First-principles data

When trigonal Mn6CN2 in P-31m, no. 162 (under 15 GPa pressure) is calculated with PBEsol+DMFT, the max. long-lived d moment (PM state) is 1.117 μ_B, the largest instantaneous d-electron local moment is 2.267 μ_B and the m*/m_band is 2.508.
We ran PBEsol+DMFT on orthorhombic NbPd2 in Immm, no. 71 (+2% uniaxial strain parallel to [100]) and found that its max. long-lived d moment (PM state) is 0.123 μ_B, its largest instantaneous d-electron local moment is 1.770 μ_B and its m*/m_band is 1.126.
We ran PBEsol+DMFT on NiO in R3m and found that its max. long-lived d moment (PM state) is 1.895 μ_B and its largest instantaneous d-electron local moment is 1.926 μ_B.
We ran PBEsol+DMFT on monoclinic C6H14Cl4CoP2 in P21/c, no. 14 and found that its max. long-lived d moment (PM state) is 2.867 μ_B and its largest instantaneous d-electron local moment is 2.891 μ_B.
We ran PBEsol+DMFT on C10H10Br2N2Pd in C2/m (-3% biaxial strain in the (100) plane) and found that its max. long-lived d moment (PM state) is 0.003 μ_B and its largest instantaneous d-electron local moment is 0.819 μ_B.
We ran PBEsol+DMFT on tetragonal Cu4CoAl5 in P4/mmm, no. 123 (using the Ir4CoAl5 cell parameters) and found that its max. long-lived d moment (PM state) is 0.313 μ_B, its largest instantaneous d-electron local moment is 1.331 μ_B and its m*/m_band is 1.298.
When MnFe2Ga3 in Cmmm is calculated with PBEsol+DMFT, the max. long-lived d moment (PM state) is 2.655 μ_B and the largest instantaneous d-electron local moment is 3.021 μ_B.
We ran PBEsol+DMFT on monoclinic Hf2VS2Se4 in Cm, no. 8 (ε_biax = +1% in the (001) plane) and found that its max. long-lived d moment (PM state) is 1.223 μ_B, its largest instantaneous d-electron local moment is 2.011 μ_B and its m*/m_band is 2.118.
We ran PBEsol+DMFT on cubic TiSb in P213, no. 198 and found that its max. long-lived d moment (PM state) is 0.132 μ_B, its largest instantaneous d-electron local moment is 1.673 μ_B and its m*/m_band is 1.190.
When monoclinic Zr4Fe2Pt2SbAs3 in C2, no. 5 (ε_biax = -4.5% in the (100) plane) is calculated with PBEsol+DMFT, the max. long-lived d moment (PM state) is 0.000 μ_B and the largest instantaneous d-electron local moment is 1.661 μ_B.
We ran PBEsol+DMFT on Cr2ZnGa in I4/mmm and found that its max. long-lived d moment (PM state) is 0.550 μ_B, its largest instantaneous d-electron local moment is 2.134 μ_B and its m*/m_band is 1.380.
When rhombohedral Pd3In2Sn3 in R-3m, no. 166 is calculated with PBEsol+DMFT, the max. long-lived d moment (PM state) is 0.007 μ_B, the largest instantaneous d-electron local moment is 0.657 μ_B and the m*/m_band is 1.008.